Vacancy-assisted Hf migration in ruthenium (Ru) in P6_3/mmc, no. 194 (substitutional on the Ru site, paired with V_Ru) was studied in DFT-r2SCAN, where its Bader charge on Hf at the saddle point equals 1.62 e, its magnetic moment of Hf at the transition state equals 0.0 μ_B, its saddle-point relaxation volume equals 4.3 Å³ and its minimum Hf-Ru distance at the transition state equals 2.66 angstrom.

A surface Hf atom (bonded to 5 O, and to F of the adsorbate; 1.0 Å below the adsorbate-free surface's top heavy atom) beside the adsorbed product of the step MoF6 → MoF5* + F* on bare monoclinic HfO2(-111) (coverage 0.76 per nm²) was studied in r2SCAN on r2SCAN+rVV10 geometries (remark: the product may have lower forms), where its ground-state partial charge on Hf from Bader analysis equals 2.67 e and its Bader atomic charge q(Hf) in the core-hole final state, hole charge counted equals 2.81 e.

Within r2SCAN on r2SCAN+rVV10 geometries, a Hf atom (bonded to 4 Br, and to 3 O of the surface) of intact adsorbed HfBr4 on 4H-SiC(0001), with one OH on each top Si atom (coverage 1.02 per nm²) (remark: an idealized termination) is found to have a ground-state partial charge on Hf from Bader analysis of 2.39 e, a Bader atomic charge q(Hf) in the core-hole final state, hole charge counted of 2.31 e and a ΔN_Bader of the adsorbate (core-hole state minus ground state, overestimates charge transfer) of 0.25.

A Hf atom (bonded to 4 O at 1.98 to 2.29 Å, 1 Al at 2.91 Å and 1 Ti at 3.27 Å; 2.6 Å into the monoclinic HfO2(001) from the electrode's outer plane) in a stack of Ti3AlC(001)/m-HfO2(001)/Ti3AlC(001) MIM structure was studied in DFT-r2SCAN (remark: one small model of the interface; the stack's own moments are left out), where its Bader partial charge q of hafnium (ground state) equals 2.02 e and its screening charge (electrons gained) on the core-hole atom in bands within roughly 1 eV of E_F equals 0.94.